DFT results

| Compound | Symmetry | Case | Method | Remark | Result |
|---|---|---|---|---|---|
| ordered Ta<sub>0.25</sub>Nb<sub>0.75</sub>P | #5 | -2% uniaxial strain along [100] | PBEsol | - | volume 15 A^3/atom |
| GaTe | - | sheet | HSE06@PBE | - | E<sub>vac</sub> − E<sub>VBM</sub> 5.7 eV |
| cubic Ag<sub>2</sub>O | - | - | WC | - | C11 89.97 GPa; C12 88.55 GPa; C44 -2.65 GPa |
| MoCrC2S2 | P2/m | - | r2SCAN | - | near-Fermi-level density of states (DOS, window half-width ≈ 0.2 eV) 0.447 states/eV per atom |
| ordered Sc<sub>0.5</sub>Ga<sub>0.5</sub>N | #156 | - | r2SCAN | - | calculated bandgap 2.6 eV |
| Sn<sub>2</sub>GeSiO<sub>8</sub> | #12 | - | PBEsol | - | m<sub>e</sub>* 0.23 m_0 |
| ordered CdS<sub>0.5</sub>Se<sub>0.5</sub> | #156 | +1% uniaxial strain along [0001] | r²SCAN+D4 | - | volume 27 A^3/atom |
| ordered WS<sub>1.25</sub>Te<sub>0.75</sub> | #156 | -1% uniaxial strain along [1-100] | PBE+D3(BJ) | - | energy relative to the unstrained structure 1.013 meV/atom; uniaxial tensile stress (negative in compression) -1.829 GPa |
| Na<sub>6</sub>SiWO<sub>8</sub> | #3 | +1% biaxial strain in the (100) plane, other dimensions held | PBEsol | - | calculated E<sub>g</sub>^dir 3.044 eV |
| WNbSe<sub>4</sub> | #187 | on the lattice of NbWS4 | vdW-DF-cx | - | near-Fermi-level density of states (DOS, window half-width ≈ 0.2 eV) 0.468 states/eV per atom |
| Ni<sub>2</sub>Co<sub>2</sub>Fe<sub>3</sub>Mn | #69 | +2% biaxial strain in the (001) plane | PBE | - | unit-cell parameter a 6.288 Å; b-axis length 7.929 Å; cell parameter along the c axis 7.681 Å; density 7.939 g cm⁻³; average nearest-neighbour interatomic distance 2.482 Å; minimum first-shell coordination distance d<sub>min</sub> of Ni 2.482 Å |
| NbZrO<sub>2</sub> | #174 | - | PBE | - | volume 12 A^3/atom |
| SnSiO4 | Cmmm | - | SCAN | - | m<sub>e</sub>* 0.29 m_0 |
| FeCoPtNi | Pmmm | +0.8% uniaxial strain along [001] | PBE | doubtful | avg. Fermi velocity v<sub>F</sub> 3.548 10⁵ m/s |
| NiCoFe | #44 | -1% uniaxial strain along [100] | MACE-MPA-0 (machine-learned potential) | - | volume 11 A^3/atom |
| Ge<sub>4</sub>P<sub>2</sub>BrCl | - | 2D slab, +1.5% uniaxial strain in its plane, at right angles to a shortest lattice vector | LDA | doubtful | E<sub>vac</sub> − E<sub>VBM</sub> 5.6 eV |
| BiTlI<sub>4</sub> | #65 | - | PBE0@PBE | - | calculated E<sub>g</sub>^dir 2.127 eV |
| Mo<sub>3</sub>Nb | #65 | +2% uniaxial strain along [010], other dimensions held | LDA | - | calculated bandgap 0.0 eV |
| K3Co2NiF9 | R-3m | - | PBE+U | - | net magnetic moment μ 0.5 μB per atom |
| Mg3CdZn2O6 | P3m1 | -0.5% uniaxial strain along [11-20] | PBE | - | harmonic average of the effective mass of holes over crystal directions 0.828 m_0; energy relative to the unstrained structure 0.119 meV/atom; uniaxial tensile stress (negative in compression) -0.539 GPa |
| YNi2Si2 | I4/mmm | - | PBEsol | - | near-Fermi-level density of states (DOS, window half-width ≈ 0.2 eV) 0.610 states/eV per atom; direction-averaged Drude plasma frequency 5.072 eV; Drude plasma frequency for light polarized in the basal plane 4.555 eV; Drude plasma energy ħω_p along the c axis 5.974 eV; directionally averaged resistivity–mean free path product 9.675 10⁻¹⁶ Ω m²; basal-plane resistivity scaling figure of merit (ρ<sub>0λ</sub>) 11.27 10⁻¹⁶ Ω m² |
| stannite-type SnZnAg<sub>2</sub>S<sub>4</sub> | - | -1.5% biaxial strain in the (110) plane | PBEsol | - | energy relative to the unstrained structure 3.292 meV/atom; mean biaxial stress (tension positive) -1.519 GPa |
| Cu<sub>3</sub>Pt<sub>3</sub>Si<sub>2</sub> | #47 | - | PET-OMat-S (machine-learned potential) | - | volume 14 A^3/atom |
| Sn5Zn3S7Se | P3m1 | - | PBE | - | volume 30 A^3/atom |